Computed values

r2SCAN+rVV10 gives the reaction Ru(tmm)(CO)3 → C7H5O3Ru* + H* (by C-H scission; Ru(tmm)(CO)3 = tricarbonyl(trimethylenemethane)ruthenium) at a full inhibitor layer of ethanol (bound by EtOH → C2H5O* + ½ H2; 5.7 per nm²), less one molecule per cell, on clean (0001) surface of ruthenium (in-plane cell area 1.57 nm²) (remark: the inhibitors move aside, over an unknown barrier) a net Bader charge of the reacting C atom at the TS of -0.38 e and a net Bader charge of the reacting H atom at the TS of -0.06 e.
r2SCAN+rVV10 gives the reaction Hf(OtBu)4 → C16H35HfO4* + H* (by C-H scission; Hf(OtBu)4 = tetrakis(tert-butoxo)hafnium) at a full inhibitor layer of ethanol (bound by EtOH → C2H5O* + ½ H2; 4.7 per nm²), less one molecule per cell, on bare Cu(111) (1.48 nm² cell) (remark: the inhibitors move aside, over an unknown barrier) a net Bader charge of the reacting C atom at the TS of -0.19 e and a net Bader charge of the reacting H atom at the TS of -0.12 e.
r2SCAN+rVV10 gives the reaction SiH3CH3(g) → SiH2CH3* + H* (dissociative adsorption; SiH2CH3 goes to the C atom and H to the Si atom) at an atom of a step's edge and a top atom bonded to it (bare Si and bare C) on otherwise H-covered 4H-SiC(000-1) with bilayer steps (2.62 nm² cell) a net Bader charge of the reacting C atom at the saddle point of -2.78 e and a net Bader charge of the reacting H atom at the saddle point of -0.78 e.
r2SCAN+rVV10 gives the reaction benzaldehyde → C7H5O* + H* (by C-H scission) on clean (110) surface of molybdenum (in-plane cell area 1.12 nm²) a net Bader charge of the reacting C atom at the TS of 0.31 e and a net Bader charge of the reacting H atom at the TS of -0.18 e.
r2SCAN+rVV10 gives the reaction benzaldehyde → C7H5O* + H* (by C-H scission, on the surface's metal atoms) on bare TiN(100) surface (in-plane cell area 1.16 nm²) a net Bader charge of the reacting C atom at the TS of 0.63 e and a net Bader charge of the reacting H atom at the TS of -0.40 e.
r2SCAN+rVV10 gives the reaction Hf(NEtMe)4 → C12H31HfN4* + H* (by C-H scission; Hf(NEtMe)4 = tetrakis(ethylmethylamido)hafnium) at a full inhibitor layer of ethanol (bound by EtOH → C2H5O* + ½ H2; 6.7 per nm²) on clean (110) surface of tungsten (in-plane cell area 1.48 nm²) (remark: an unconfirmed saddle; the inhibitors move aside, over an unknown barrier) a net Bader charge of the reacting C atom at the TS of -0.27 e and a net Bader charge of the reacting H atom at the TS of -0.22 e.
r2SCAN+rVV10 predicts that the reaction [C4H6O2]H* + RuO4 → [C4H6O2]ORuO2(OH)* at a full inhibitor layer of butanoic acid (bound by nPrCOOH + OH* → C4H7O2* + H2O; 0.7 per nm²) on methylated amorphous SiO2 (a model of SiOCH), with 2.8 Si-CH3 and 1.4 OH per nm² (1.45 nm² cell) (remark: one patch of a glass that a learned potential made; the slab may have a lower form) has a net Bader charge of the reacting C atom at the TS of -0.09 e and a net Bader charge of the reacting H atom at the TS of 0.44 e.